{"formula": "Zr3Ag4Ge2", "sg": "P31m", "case": "neutral Ag-site vacancy (9-fold site), 27-atom cell", "xc": "DFT (PBE)", "density of states within about 0.4 eV of the Fermi level [states/eV per atom]": 0.491}
{"formula": "tetragonal tin(II) oxide", "xc": "DFT-LDA", "density of states within about 0.4 eV of the Fermi level [states/eV per atom]": 0.061}
{"formula": "TaMoS2Se2", "sg": "P-6m2", "case": "neutral Se-site vacancy, 24-atom cell", "xc": "optB88-vdW", "density of states within about 0.4 eV of the Fermi level [states/eV per atom]": 0.478}
{"formula": "Ti3W2Al11", "sg": "P4mm", "xc": "DFT (PBE)", "density of states within about 0.4 eV of the Fermi level [states/eV per atom]": 0.404}